Relaxed structures from a DFT study of interstitial N near the interface of SiO2 on Si3N4

They can include metastable forms and reference structures, such as a clean host or a free molecule. Learned potentials proposed many of the starting structures, and made any amorphous part.

A periodic cell (H11N82O75Si97, net moment 1 μB), relaxed in r2SCAN:
265
Lattice="11.3 0 0 0 11.3 0 0.0291 0.0511 25.4063" pbc="T T T"
O 6.301 10.143 0.13
Si 6.873 8.624 0.244
N 1.793 6.464 0.336
Si 3.214 9.723 0.295
O 10.511 10.59 0.315
O 8.974 5.924 0.377
N 10.718 7.863 0.429
Si 9.633 2.251 0.677
O 4.989 5.927 0.793
N 4.187 8.364 0.811
O 11.091 2.938 0.919
N 1.673 9.263 0.861
Si 1.161 2.007 1.052
Si 6.12 4.803 1.086
N 3.774 11.144 1.072
N 8.308 3.101 1.282
Si 3.478 3.827 1.323
Si 5.508 10.916 1.271
Si 10.005 6.619 1.412
N 6.265 1.044 1.604
O 2.56 2.534 1.674
N 5.086 3.516 1.726
N 9.261 0.866 1.816
N 6.629 7.966 1.829
Si 10.62 11.126 1.879
N 11.2 5.503 1.991
Si 1.524 6.128 1.957
Si 7.775 1.597 2.064
N 0.679 0.877 2.211
N 2.714 4.961 2.333
N 7.108 5.284 2.431
Si 5.031 8.418 2.371
Si 1.303 9.187 2.562
Si 5.519 2.157 2.72
Si 8.038 3.894 2.795
N 10.981 9.766 2.844
N 5.206 10.059 2.791
N 9.151 7.112 2.901
H 10.267 9.05 2.944
Si 3.755 11.02 2.872
Si 7.396 6.926 2.953
N 1.476 7.538 3.067
N 7.077 2.547 3.403
Si 10.981 4.61 3.446
H 3.622 6.89 3.465
N 2.384 10.178 3.496
N 4.306 1.264 3.626
N 0.879 3.421 3.736
N 9.493 3.841 3.728
N 4.405 7.486 3.685
Si 0.709 1.69 3.823
Si 2.384 4.239 3.848
H 9.723 1.858 4.077
N 10.462 1.27 4.429
Si 9.661 6.713 4.534
N 11.165 5.99 4.633
N 6.827 7.377 4.582
N 2.419 5.665 4.731
Si 1.344 6.916 4.719
N 1.958 1.133 4.897
N 3.435 3.519 4.99
Si 3.523 1.856 5.101
N 8.44 5.545 5.109
Si 1.895 10.704 5.083
H 7.413 2.456 5.188
Si 5.243 7.202 5.156
Si 9.033 4.011 5.448
N 0.328 10.39 5.65
Si 10.28 0.291 5.756
N 8.064 2.7 5.946
Si 7.789 6.834 5.923
N 9.273 7.764 5.85
Si 3.31 4.982 5.96
N 4.871 5.658 6.019
N 1.852 7.695 6.209
N 3.079 10.132 6.221
N 8.917 10.665 6.25
H 10.865 4.985 6.351
H 5.557 10.671 6.392
N 10.186 4.29 6.64
N 5.065 8.267 6.553
N 4.176 1.527 6.679
Si 3.355 8.515 6.793
Si 9.298 9.073 6.889
Si 4.287 11.121 6.953
N 10.743 0.845 7.282
N 2.282 5.164 7.372
Si 5.795 5.26 7.433
N 7.008 6.54 7.399
Si 0.364 10.629 7.357
Si 7.471 2.48 7.536
N 6.066 3.534 7.645
Si 1.826 6.787 7.739
N 7.694 9.149 7.731
Si 7.975 10.884 7.723
Si 6.33 8.122 7.85
N 6.798 0.862 7.904
N 10.767 9.279 7.939
N 1.641 0.197 8.122
Si 4.678 2.541 8.085
Si 10.261 3.79 8.233
N 0.596 3.151 8.261
N 3.168 7.68 8.323
Si 0.54 1.486 8.379
N 8.936 2.707 8.479
Si 1.962 4.059 8.633
N 4.223 10.832 8.681
N 3.276 3.09 8.885
N 4.902 5.531 8.851
N 0.582 6.946 8.94
Si 5.667 0.361 9.228
N 8.888 11.143 9.152
Si 0.243 8.604 9.295
Si 4.297 7.005 9.443
Si 2.6 10.962 9.419
Si 9.41 1.445 9.547
N 5.623 8.128 9.462
N 10.222 4.85 9.584
H 5.271 4.968 9.61
N 5.102 1.849 9.71
N 11.09 1.247 9.93
N 1.702 9.542 9.859
H 9.375 4.805 10.133
N 1.704 4.823 10.171
Si 0.242 5.737 10.205
N 6.477 10.629 10.274
Si 3.572 2.292 10.418
Si 8.062 11.163 10.641
N 2.413 0.993 10.65
Si 5.884 9.124 10.834
N 8.419 1.57 10.924
N 10.904 8.693 10.883
N 3.857 6.493 11.042
H 8.797 7.052 11.039
Si 0.639 0.857 11.343
Si 2.915 5.027 11.363
Si 1.177 9.219 11.462
N 3.666 3.482 11.723
N 11.169 6.265 11.837
Si 9.974 7.551 11.763
O 7.064 8.74 11.921
N 4.491 9.169 11.903
N 8.723 10.762 12.2
Si 3.766 7.649 12.32
N 0.95 10.687 12.256
Si 9.075 1.183 12.432
N 2.041 8.029 12.409
N 10.77 1.593 12.515
O 2.22 5.421 12.799
O 5.622 4.761 12.943
Si 1.142 6.632 12.949
Si 7.465 9.949 12.983
N 6.119 11.076 13.004
Si 4.55 3.552 13.247
N 9.625 8.182 13.316
Si 4.649 10.254 13.291
H 10.193 9.004 13.504
O 3.315 11.144 13.459
O 8.036 1.695 13.599
O 5.406 2.245 13.571
N 4.658 7.073 13.767
Si 1.739 10.849 13.751
Si 6.529 1.165 13.919
Si 6.018 5.991 13.926
O 7.467 6.78 13.915
Si 11.279 1.976 14.082
N 11.159 3.792 14.239
O 1.245 3.229 14.261
O 1.117 0.828 14.445
O 0.832 6.968 14.517
Si 8.434 7.974 14.525
O 3.652 3.748 14.647
N 7.597 9.476 14.64
O 1.494 9.566 14.691
N 4.884 9.585 14.893
O 10.176 1.543 15.187
Si 4.527 7.965 15.247
O 6.196 5.193 15.34
O 6.43 0.571 15.444
Si 1.522 8.133 15.433
Si 2.347 3.385 15.543
Si 6.322 10.233 15.624
O 3.04 7.73 15.814
O 9.132 7.824 15.973
O 2.419 1.955 16.327
O 5.626 7.436 16.349
O 1.627 4.488 16.509
Si 6.345 6.012 16.724
Si 10.221 1.854 16.75
O 10.554 5.895 16.86
O 0.804 8.328 16.861
O 10.557 3.39 17.043
Si 9.319 6.851 17.245
O 6.211 10.023 17.244
O 8.748 1.513 17.25
Si 0.185 4.665 17.313
O 7.846 6.145 17.332
O 0.113 1.024 17.444
Si 1.715 0.949 17.462
O 1.999 10.628 17.51
O 5.5 5.167 17.773
Si 1.227 9.301 18.096
O 4.724 2.813 18.377
Si 7.987 1.815 18.622
O 7.313 3.29 18.622
Si 5.867 10.791 18.638
O 9.67 7.561 18.674
O 4.406 0.176 18.772
O 6.837 0.743 18.81
O 2.316 1.608 18.81
Si 5.831 3.941 18.756
O 11.113 9.753 18.755
O 0.432 4.826 18.888
Si 3.891 1.665 19.167
O 2.103 8.412 19.161
Si 9.999 8.889 19.559
O 9.068 1.548 19.783
O 8.587 9.632 19.795
O 6.056 9.833 19.94
O 5.743 4.631 20.206
O 3.817 6.545 20.189
Si 2.475 7.446 20.431
Si 0.701 4.895 20.473
O 4.007 2.147 20.703
O 1.859 3.797 20.734
O 1.26 6.404 20.778
Si 7.386 9.853 20.877
Si 4.827 5.629 21.09
O 10.63 8.758 21.059
Si 8.966 0.999 21.303
O 10.645 4.512 21.324
Si 3.159 3.251 21.527
O 7.663 11.33 21.537
O 10.245 0.074 21.643
O 2.83 8.405 21.7
O 3.987 4.568 21.993
O 5.773 6.574 21.97
O 7.298 8.709 22.021
O 8.938 2.398 22.121
Si 10.85 9.965 22.152
O 1.129 10.268 22.382
Si 10.042 3.533 22.507
O 2.677 2.445 22.816
Si 6.814 7.403 22.877
O 11.29 2.651 23.011
Si 2.181 9.178 22.953
O 8.082 6.46 23.267
O 10.129 9.451 23.498
Si 1.417 2.917 23.681
O 9.357 4.329 23.745
O 1.453 4.603 23.737
O 1.257 8.125 23.778
O 3.674 6.544 23.999
O 3.228 9.789 24.045
Si 8.324 5.36 24.449
N 6.116 7.781 24.395
Si 2.539 5.496 24.571
H 9.531 1.808 24.716
O 1.522 1.855 24.904
O 6.908 4.76 25.019
Si 4.701 7.166 25.13
Si 9.963 9.267 25.09
O 3.356 4.231 25.179
Si 1.07 7.981 25.374
O 8.444 8.889 25.357

A periodic cell (H11N82O75Si97, net moment 1 μB), relaxed in r2SCAN:
265
Lattice="11.3 0 0 0 11.3 0 0.0291 0.0511 25.4063" pbc="T T T"
O 6.301 10.131 0.121
Si 6.872 8.611 0.233
N 1.796 6.458 0.333
Si 3.218 9.722 0.289
O 10.511 10.583 0.31
O 8.974 5.927 0.39
N 10.724 7.859 0.432
Si 9.648 2.255 0.68
O 4.993 5.917 0.789
N 4.19 8.358 0.803
O 11.105 2.943 0.926
N 1.678 9.261 0.858
Si 1.171 2.008 1.054
Si 6.127 4.799 1.086
N 3.781 11.141 1.067
N 8.319 3.101 1.284
Si 3.485 3.826 1.326
Si 5.515 10.911 1.264
Si 10.01 6.622 1.419
N 6.274 1.039 1.6
O 2.568 2.533 1.682
N 5.094 3.511 1.726
N 9.271 0.866 1.813
N 6.629 7.959 1.823
Si 10.627 11.124 1.873
N 11.205 5.505 1.997
Si 1.529 6.127 1.956
Si 7.784 1.595 2.059
N 0.686 0.875 2.209
N 2.721 4.962 2.333
N 7.111 5.281 2.436
Si 5.033 8.414 2.365
Si 1.309 9.188 2.558
Si 5.527 2.152 2.717
Si 8.044 3.893 2.795
N 10.987 9.766 2.842
N 5.212 10.056 2.784
N 9.153 7.115 2.906
H 10.274 9.05 2.94
Si 3.762 11.018 2.868
Si 7.397 6.926 2.954
N 1.482 7.54 3.064
N 7.086 2.542 3.4
Si 10.984 4.617 3.451
H 3.625 6.891 3.469
N 2.39 10.18 3.492
N 4.314 1.262 3.625
N 0.881 3.426 3.74
N 9.495 3.85 3.733
N 4.407 7.489 3.685
Si 0.713 1.694 3.819
Si 2.387 4.243 3.848
H 9.726 1.867 4.074
N 10.464 1.275 4.423
Si 9.661 6.722 4.541
N 11.167 5.999 4.637
N 6.83 7.385 4.583
N 2.42 5.67 4.731
Si 1.348 6.923 4.717
N 1.963 1.139 4.893
N 3.44 3.526 4.989
Si 3.529 1.862 5.098
N 8.441 5.556 5.118
Si 1.901 10.711 5.078
H 7.412 2.465 5.187
Si 5.246 7.213 5.158
Si 9.033 4.02 5.45
N 0.333 10.396 5.646
Si 10.284 0.295 5.749
N 8.061 2.711 5.946
Si 7.789 6.847 5.929
N 9.274 7.775 5.856
Si 3.313 4.991 5.96
N 4.871 5.671 6.025
N 1.856 7.706 6.205
N 3.086 10.144 6.216
H 10.871 4.989 6.344
N 8.919 10.676 6.253
H 5.564 10.683 6.391
N 10.192 4.295 6.635
N 5.068 8.279 6.557
N 4.181 1.539 6.678
Si 3.358 8.528 6.79
Si 9.299 9.084 6.894
Si 4.294 11.134 6.951
N 10.749 0.855 7.271
N 2.285 5.18 7.373
Si 5.793 5.28 7.443
N 7.007 6.558 7.408
Si 0.37 10.639 7.352
Si 7.472 2.495 7.537
N 6.068 3.553 7.65
Si 1.828 6.803 7.738
N 7.694 9.163 7.735
Si 7.976 10.897 7.724
N 6.801 0.877 7.906
Si 6.328 8.141 7.861
N 10.771 9.295 7.942
N 1.651 0.208 8.113
Si 4.68 2.558 8.084
Si 10.266 3.8 8.229
N 0.602 3.165 8.258
N 3.165 7.703 8.323
Si 0.55 1.499 8.359
N 8.942 2.716 8.473
Si 1.966 4.076 8.634
N 4.23 10.849 8.68
N 3.279 3.107 8.884
N 4.903 5.56 8.863
N 0.585 6.964 8.943
Si 5.67 0.383 9.229
N 8.885 11.151 9.157
Si 0.246 8.621 9.299
Si 4.293 7.037 9.45
Si 2.61 10.978 9.414
Si 9.42 1.45 9.535
N 5.614 8.167 9.476
N 10.226 4.86 9.58
H 5.275 5.003 9.625
N 5.106 1.87 9.708
N 11.1 1.247 9.904
N 1.701 9.567 9.869
H 9.377 4.821 10.125
N 1.709 4.842 10.171
Si 0.244 5.751 10.203
N 6.471 10.662 10.292
Si 3.583 2.322 10.423
N 2.425 1.01 10.648
Si 8.061 11.185 10.65
N 8.441 1.588 10.918
N 10.905 8.71 10.887
Si 5.854 9.169 10.856
N 3.849 6.536 11.047
H 8.791 7.08 11.044
Si 0.662 0.87 11.306
Si 2.926 5.052 11.36
Si 1.172 9.245 11.47
N 3.688 3.515 11.718
N 11.163 6.274 11.836
Si 9.972 7.57 11.768
O 7.028 8.777 11.946
N 4.45 9.23 11.929
N 8.7 10.792 12.223
Si 3.752 7.687 12.332
N 0.93 10.718 12.26
Si 9.084 1.214 12.431
N 2.023 8.055 12.428
N 10.792 1.666 12.465
O 2.231 5.45 12.79
O 5.62 4.804 12.935
Si 1.14 6.642 12.941
Si 7.428 9.984 13.007
N 6.071 11.109 13.037
Si 4.547 3.599 13.27
N 9.629 8.205 13.321
Si 4.583 10.304 13.345
H 10.19 9.032 13.504
O 8.025 1.722 13.577
O 5.404 2.286 13.588
O 3.2 11.141 13.587
N 4.654 7.116 13.771
Si 1.606 10.822 13.819
Si 6.519 1.2 13.932
Si 0.212 2.068 13.924
Si 6.016 6.032 13.916
O 7.463 6.816 13.88
O 1.521 3 13.957
O 0.81 6.905 14.519
Si 8.432 7.986 14.524
O 0.76 0.669 14.576
O 3.696 3.823 14.692
O 1.355 9.505 14.699
N 7.593 9.494 14.661
N 10.445 3.032 14.895
N 4.872 9.62 14.934
O 6.214 5.24 15.326
Si 4.505 7.993 15.261
O 9.729 1.964 15.439
Si 2.317 3.241 15.371
Si 1.468 8.079 15.446
O 6.453 0.602 15.459
Si 6.325 10.263 15.651
O 3.008 7.749 15.795
O 9.128 7.755 15.963
O 2.481 1.798 16.172
O 1.407 4.191 16.394
O 5.579 7.451 16.379
Si 6.301 6.021 16.732
O 10.433 5.717 16.857
O 0.769 8.23 16.888
Si 10.116 1.835 17.025
O 0.121 0.947 17.236
Si 9.286 6.785 17.247
Si 1.726 0.871 17.327
O 6.236 10.067 17.276
Si 0.11 4.537 17.377
O 7.779 6.163 17.383
O 8.744 1.184 17.502
O 1.976 10.546 17.458
O 10.429 3.273 17.643
O 5.439 5.127 17.726
Si 1.201 9.243 18.094
O 4.676 2.768 18.338
O 7.266 3.234 18.523
O 4.327 0.113 18.745
O 2.261 1.579 18.684
Si 7.898 1.756 18.738
Si 5.786 3.897 18.697
O 9.674 7.526 18.655
O 11.09 9.73 18.739
Si 5.81 10.766 18.685
O 0.573 4.973 18.86
O 6.703 0.754 18.999
Si 3.823 1.621 19.106
O 2.072 8.374 19.18
Si 9.972 8.865 19.541
O 8.557 9.608 19.783
O 8.953 1.628 19.936
O 6.018 9.785 19.967
O 5.731 4.589 20.152
O 3.817 6.525 20.189
Si 0.706 4.897 20.469
Si 2.474 7.422 20.454
O 3.925 2.083 20.648
O 1.826 3.756 20.725
O 1.277 6.382 20.87
Si 7.365 9.813 20.886
O 10.603 8.745 21.045
Si 4.829 5.582 21.061
O 10.629 4.47 21.288
Si 8.92 0.98 21.411
Si 3.134 3.208 21.497
O 7.644 11.266 21.603
O 10.223 0.059 21.659
O 2.85 8.401 21.702
O 3.987 4.514 21.949
O 5.784 6.501 21.965
O 7.294 8.65 22.006
Si 10.838 9.944 22.143
O 8.925 2.359 22.268
O 1.12 10.246 22.36
Si 10.051 3.519 22.52
O 2.689 2.423 22.813
Si 6.809 7.355 22.87
Si 2.182 9.174 22.946
O 11.312 2.641 22.998
O 8.087 6.435 23.269
O 10.132 9.426 23.496
Si 1.434 2.906 23.677
O 1.463 4.591 23.73
O 9.408 4.347 23.762
O 1.264 8.12 23.777
O 3.678 6.53 23.993
O 3.224 9.795 24.039
N 6.116 7.762 24.385
Si 8.342 5.35 24.458
Si 2.541 5.487 24.568
H 9.554 1.813 24.72
O 1.531 1.852 24.907
O 6.923 4.748 25.023
Si 4.701 7.155 25.125
Si 9.964 9.258 25.088
O 3.357 4.223 25.182
Si 1.075 7.977 25.372
O 8.445 8.879 25.355

A periodic cell (H11N82O75Si97, net moment 1 μB), relaxed in r2SCAN:
265
Lattice="11.3 0 0 0 11.3 0 0.0291 0.0511 25.4063" pbc="T T T"
O 6.291 10.141 0.128
Si 6.861 8.621 0.244
N 1.781 6.462 0.337
Si 3.202 9.722 0.295
O 10.498 10.587 0.317
O 8.959 5.925 0.376
N 10.706 7.859 0.427
Si 9.623 2.246 0.681
O 4.974 5.925 0.799
N 4.176 8.363 0.812
O 11.082 2.932 0.921
N 1.661 9.261 0.861
Si 1.15 2 1.056
Si 6.104 4.802 1.093
N 3.765 11.142 1.071
N 8.298 3.098 1.285
Si 3.466 3.822 1.324
Si 5.499 10.914 1.27
Si 9.995 6.615 1.41
N 6.256 1.043 1.605
O 2.551 2.528 1.674
N 5.074 3.513 1.73
N 9.251 0.862 1.819
N 6.619 7.963 1.828
Si 10.609 11.121 1.883
N 11.189 5.497 1.99
Si 1.512 6.123 1.958
Si 7.765 1.595 2.068
N 0.671 0.87 2.214
N 2.701 4.955 2.332
N 7.098 5.281 2.434
Si 5.022 8.416 2.372
Si 1.294 9.183 2.563
Si 5.509 2.154 2.723
Si 8.029 3.891 2.799
N 10.971 9.76 2.845
N 5.199 10.057 2.789
N 9.144 7.11 2.898
H 10.258 9.044 2.945
Si 3.747 11.016 2.872
Si 7.389 6.924 2.952
N 1.468 7.534 3.067
N 7.068 2.543 3.407
Si 10.973 4.604 3.446
H 3.615 6.886 3.467
N 2.378 10.173 3.495
N 4.297 1.259 3.625
N 0.872 3.414 3.738
N 9.487 3.832 3.73
N 4.399 7.483 3.686
Si 0.703 1.683 3.827
Si 2.376 4.233 3.849
H 9.717 1.853 4.081
N 10.455 1.26 4.427
Si 9.657 6.71 4.53
N 11.16 5.984 4.632
N 6.824 7.376 4.579
N 2.417 5.661 4.73
Si 1.341 6.911 4.72
N 1.954 1.127 4.9
N 3.429 3.512 4.989
Si 3.519 1.849 5.104
N 8.435 5.541 5.101
Si 1.894 10.697 5.085
H 7.413 2.442 5.206
Si 5.241 7.197 5.154
Si 9.026 4.007 5.451
N 0.326 10.377 5.647
Si 10.277 0.28 5.754
N 9.268 7.761 5.845
Si 7.787 6.829 5.917
N 8.068 2.692 5.957
Si 3.312 4.977 5.957
N 4.873 5.649 6.013
N 1.853 7.691 6.209
N 3.086 10.126 6.216
N 8.914 10.662 6.261
H 10.846 4.994 6.365
H 5.567 10.664 6.389
N 5.068 8.26 6.552
N 4.181 1.519 6.677
N 10.167 4.297 6.65
Si 3.358 8.51 6.791
Si 9.293 9.068 6.888
Si 4.298 11.113 6.951
N 10.747 0.838 7.272
N 2.287 5.161 7.369
Si 5.799 5.252 7.428
N 7.011 6.533 7.393
Si 0.363 10.622 7.353
Si 7.479 2.47 7.551
N 6.071 3.526 7.646
Si 1.829 6.782 7.738
N 7.702 9.144 7.745
Si 6.338 8.116 7.846
Si 7.989 10.882 7.751
N 6.802 0.854 7.912
N 10.76 9.275 7.936
N 1.647 0.19 8.111
Si 4.682 2.533 8.082
N 0.594 3.149 8.242
Si 10.255 3.782 8.238
N 3.17 7.677 8.323
Si 0.545 1.482 8.362
N 8.937 2.695 8.504
Si 1.96 4.051 8.623
N 4.232 10.822 8.682
N 4.905 5.524 8.844
N 3.274 3.08 8.876
N 0.577 6.938 8.932
Si 5.678 0.352 9.237
N 8.891 11.158 9.183
Si 0.232 8.594 9.288
Si 4.303 6.999 9.437
Si 2.603 10.949 9.408
N 5.635 8.118 9.454
Si 9.43 1.451 9.595
N 10.214 4.848 9.585
H 5.272 4.961 9.603
N 5.103 1.842 9.708
N 11.115 1.248 9.916
N 1.69 9.536 9.851
H 9.399 4.738 10.172
N 1.697 4.818 10.157
Si 0.238 5.731 10.198
N 6.499 10.632 10.288
Si 3.57 2.281 10.409
N 2.426 0.974 10.643
Si 8.087 11.186 10.69
Si 5.916 9.111 10.823
N 10.89 8.677 10.879
N 8.52 1.554 11.014
N 3.857 6.474 11.031
H 8.793 7.022 11.03
Si 0.67 0.879 11.323
Si 2.905 5.014 11.348
Si 1.157 9.217 11.448
N 3.622 3.459 11.716
N 11.168 6.254 11.835
Si 9.96 7.531 11.76
O 7.094 8.728 11.912
N 4.523 9.124 11.885
N 0.918 10.688 12.244
N 8.737 10.749 12.248
Si 3.77 7.627 12.307
N 2.043 8.036 12.399
N 10.869 1.696 12.507
Si 9.124 1.148 12.585
O 2.216 5.423 12.781
Si 1.147 6.638 12.931
O 5.553 4.697 12.99
Si 7.471 9.929 12.994
N 6.123 11.055 12.995
Si 4.446 3.511 13.274
N 9.598 8.137 13.322
Si 4.675 10.205 13.263
O 3.331 11.071 13.369
O 7.894 1.832 13.508
H 10.16 8.959 13.53
O 5.25 2.174 13.62
Si 1.778 10.791 13.7
N 4.637 7.048 13.768
Si 6.467 1.172 13.898
Si 5.975 5.939 13.943
O 7.434 6.719 13.917
Si 0.23 1.962 14.016
O 1.311 0.838 14.411
O 0.923 3.334 14.455
O 0.822 6.956 14.502
Si 8.391 7.928 14.519
O 9.558 0.548 14.59
O 3.486 3.731 14.616
N 7.556 9.424 14.639
O 1.468 9.558 14.682
N 4.863 9.569 14.881
N 10.223 1.562 15.099
Si 4.508 7.951 15.241
O 6.429 0.551 15.423
O 6.148 5.164 15.37
Si 1.504 8.122 15.427
Si 2.17 3.416 15.527
Si 6.302 10.217 15.612
O 3.021 7.727 15.812
O 9.086 7.796 15.972
O 2.295 2.015 16.39
O 5.601 7.427 16.352
O 1.632 4.573 16.572
Si 6.305 6.001 16.742
Si 10.203 1.889 16.806
O 10.584 3.42 16.945
O 10.524 5.908 16.876
O 0.783 8.329 16.851
O 8.708 1.581 17.228
O 6.172 10.014 17.235
Si 0.18 4.701 17.331
O 7.809 6.125 17.35
Si 9.274 6.846 17.258
O 0.051 1.026 17.512
Si 1.667 0.968 17.504
O 1.946 10.645 17.508
O 5.453 5.178 17.803
Si 1.197 9.303 18.09
O 4.682 2.809 18.388
Si 7.94 1.825 18.619
O 7.265 3.294 18.637
Si 5.835 10.781 18.628
O 9.626 7.557 18.683
O 11.079 9.742 18.747
O 4.378 0.173 18.782
O 6.813 0.731 18.777
Si 5.78 3.943 18.772
O 2.279 1.585 18.865
O 0.341 4.791 18.919
Si 3.861 1.66 19.188
O 2.078 8.416 19.154
Si 9.969 8.886 19.562
O 9.034 1.545 19.765
O 8.563 9.637 19.795
O 6.032 9.831 19.935
O 5.703 4.622 20.227
O 3.789 6.546 20.194
Si 2.448 7.451 20.426
Si 0.669 4.895 20.49
O 3.993 2.153 20.719
O 1.838 3.804 20.736
O 1.23 6.408 20.762
Si 7.359 9.853 20.875
Si 4.795 5.632 21.103
O 10.607 8.758 21.059
Si 8.941 0.997 21.29
O 10.624 4.519 21.356
Si 3.134 3.256 21.537
O 7.635 11.335 21.527
O 10.221 0.072 21.628
O 2.802 8.409 21.696
O 3.952 4.577 22.011
O 5.749 6.578 21.972
O 7.277 8.709 22.02
O 8.919 2.397 22.107
Si 10.828 9.968 22.15
O 1.107 10.271 22.382
Si 10.018 3.526 22.522
O 2.648 2.441 22.817
Si 6.796 7.401 22.879
O 11.264 2.642 23.025
Si 2.159 9.182 22.954
O 8.062 6.453 23.265
O 10.109 9.457 23.498
Si 1.394 2.911 23.69
O 1.433 4.596 23.747
O 9.326 4.315 23.757
O 1.24 8.125 23.779
O 3.66 6.541 24.002
O 3.211 9.789 24.044
N 6.101 7.778 24.397
Si 8.302 5.358 24.453
Si 2.525 5.49 24.574
H 9.518 1.802 24.722
O 1.508 1.845 24.907
O 6.888 4.759 25.024
Si 4.687 7.163 25.134
Si 9.95 9.265 25.09
O 3.345 4.226 25.179
Si 1.058 7.979 25.375
O 8.431 8.883 25.353
